Calculated properties

Substitutional F on the C site next to a F interstitial defect in 4H-SiC (lowest formation energy configuration for each q) was studied in hybrid DFT (HSE06) (remark: not checked against measurements), where its minimum eigenvalue of the elastic dipole tensor P(q = +2), electron chemical potential at the VBM (positive for a defect that expands the host) equals 6.0 eV, its intermediate principal double-force moment of the defect (elastic dipole, positive = expansive), charge +2, Fermi level at the top of the valence band equals 11.1 eV and its elastic dipole tensor, max. principal value (q = +2, EF at VBM, > 0 for expansion) equals 27.5 eV.